Simulation summary

freestanding HfO2 membrane with (111) faces and 5 cation layers, derived from the centrosymmetric Pbcn polymorph, 4 adsorbed H2O per face per 48 Å² surface unit cell, indices based on a 4.9 × 5.7 × 5.2 Å unit cell; r2SCAN+rVV10 (remark: not checked against measurements; some molecules are loosely bound and turn easily; sensitive to the arrangement of H); mean bond length of OH bound to 2 cations (at the face with the lower vacuum level) 2.12 Å; mean Bader charge of OH bound to 2 cations (at the face with the lower vacuum level) -0.68 e; mean Bader charge of H2O bound to no cations (at the face with the lower vacuum level) -0.01 e; mean bond length of H2O bound to 1 cation (at the face with the lower vacuum level) 2.28 Å; mean Bader charge of H2O bound to 1 cation (at the face with the lower vacuum level) 0.00 e